Formula & Symmetry & Functional & Result \\
\hline
monoclinic CoO4Pd & P2_1/c, #14 & r2SCAN+U & partial DOS of Co 3d states at EF per eV and Co atom 0.60; partial DOS of Pd 4d states at EF per eV and Pd atom 0.39; partial DOS of O 2p states at EF per eV and O atom 0.46 \\
monoclinic O12Os3Rb2Ti & C2, #5 & DFT-r2SCAN & Nv at 300 K 2.5e+20 cm⁻³; ΔE to next VB (same spin) 0.02 eV; absolute VBM↑–VBM↓ separation 0.02 eV \\
monoclinic F2N2Sn & Cm, #8 & r2SCAN+rVV10 & dNN(N–N) 1.09 Å; Sn–F nearest-neighbor distance 2.03 Å \\
CuAl3As2Se2 & P-4m2 & DFT-r2SCAN & ΔE(VB1–VB2) 0.00 eV \\
rhombohedral ordered Hg0.5Cd0.5I & R3m, #160 & r2SCAN+rVV10 shifted to the HSE06 gap & refractive index extrapolated to infinite wavelength 2.35; high-frequency dielectric constant ε∞ 5.53; refractive index at 589 nm 2.54; birefringence Δn at long wavelengths 0.079; optical anisotropy Δn (589 nm) 0.152; energy at which direct absorption first reaches 1 per micrometre 2.66 eV \\
Ti3Mn4P4 & Immm & DFT-r2SCAN & maximum local spin magnetic moment μ_spin within a sphere 2.35 Bohr magnetons; splitting between spin-up and spin-down bands averaged over the top 1 eV of filled states 0.081 eV; average spin splitting in the lowest 1 eV of unoccupied states 0.082 eV; maximal spin polarization P of the charge current 9 %; energy of the most stable non-altermagnetic spin configuration with respect to the most stable altermagnetic one 26 meV per magnetic atom \\
rhombohedral Hf3Se8V & R-3m, #166 & r2SCAN+rVV10 & E_form -1.3 eV atom⁻¹ \\
tetragonal AlNb2Pd & P4/mmm, #123 & DFT-r2SCAN & electronic DOS at the Fermi energy 0.61 per eV per atom \\
PdTi4S8 & F-43m & DFT-r2SCAN & wavelength of the reflectance dip 420 nm; reflectivity at the dip 28 % \\
orthorhombic Mn3Nb2Pd & Ama2, #40 & DFT-r2SCAN & average QTAIM atomic volume of Nb 16.6 Å^3; average QTAIM atomic volume of Mn 13.3 Å^3; average QTAIM atomic volume of Pd 18.8 Å^3 \\
LuOs2Al10 & Cmcm & DFT-r2SCAN & interband ε2 at 0.5 eV 40; interband ε2 at 0.75 eV 28; interband ε2 at 1 eV 32; interband ε2 at 1.25 eV 30; interband ε2 at 1.5 eV 25; interband ε2 at 2 eV 29 \\
orthorhombic AgAlCa & Imma, #74 & DFT-r2SCAN & electronic DOS at the Fermi energy 0.42 per eV per atom \\
tetragonal As4SiSr4 & P4_2/nmc, #137 & DFT-HSE06 & calculated lowest direct bandgap 0.98 eV; bandgap calculated with spin–orbit coupling (SOC) 0.93 eV \\
orthorhombic Au3BaIn & Cmcm, #63 & DFT-r2SCAN & V/N 26 A^3/atom \\
Fe2Pd9Cu & P4/mmm & DFT-r2SCAN & E_form -0.1 eV atom⁻¹ \\
tetragonal CrGaMoO6 & P4_2nm, #102 & r2SCAN+U & 4d orbital population per Mo atom (occupied states) 3.2; normalized first moment of the occupied Mo 4d projected density of states about the VBM -5.07 eV; 2p orbital population per O atom (occupied states) 4.9; normalized first moment of the occupied O 2p projected density of states about the VBM -3.38 eV \\
monoclinic AsGaSc4Se2 & P2/m, #10 & DFT-r2SCAN & second-order elastic constant C11 139 GPa; second-order elastic constant C12 46.4 GPa; second-order elastic constant C13 51.4 GPa; second-order elastic constant C22 141 GPa; second-order elastic constant C23 57.0 GPa; second-order elastic constant C33 137 GPa \\
orthorhombic GaMn3V4 & Pmmm, #47 & DFT-r2SCAN & second-order elastic constant C11 161 GPa; second-order elastic constant C12 63.5 GPa; second-order elastic constant C13 48.9 GPa; second-order elastic constant C22 222 GPa; second-order elastic constant C23 22.8 GPa; second-order elastic constant C33 220 GPa \\
rhombohedral GdO12Sb5 & R-3m, #166 & r2SCAN shifted to the HSE06 gap & energy at which direct absorption first reaches 1 per micrometre 4.94 eV; calculated absorption onset relative to the band gap 0.26 eV; energy at which direct absorption first reaches 10 per micrometre 5.17 eV; direct absorption coefficient at 589 nm 0.00 per μm; ideal solar cell efficiency for a 0.5 μm thick absorber with direct absorption only 0.0 % \\
Sr2GdCu2NbO8 & I4/mcm & DFT-r2SCAN & second-order elastic constant C11 308 GPa; second-order elastic constant C12 105 GPa; second-order elastic constant C13 75.1 GPa; second-order elastic constant C33 204 GPa; second-order elastic constant C44 58.4 GPa; second-order elastic constant C66 107 GPa \\
monoclinic Ag2Se8Sn3 & C2/m, #12 & r2SCAN+rVV10 & V/N 26 A^3/atom \\
monoclinic CrGeKSe3 & P2_1/m, #11 & r2SCAN+rVV10 & site-resolved magnetic moment (Cr) 2.92 Bohr magnetons \\
KNpGeBr6 & P-31c & r2SCAN+rVV10 & net spin moment 0.4 μ_B/atom \\
orthorhombic CoGa3Zr4 & Pmm2, #25 & DFT-r2SCAN & V/N 19 A^3/atom \\